DFT results

Formula	Space group	Case	Functional	Remark	Calculated gap between filled and empty levels [eV]	Net spin moment of the cell [μB]	Largest spin moment on one atom [μB]
CdHg2SSe2	Cm, no. 8	As dopant on a S site, 1 in 6	HSE06	doubtful: the moment doesn't fit the electron count, so bands are partly filled on this k-mesh	0.000	0.750	0.210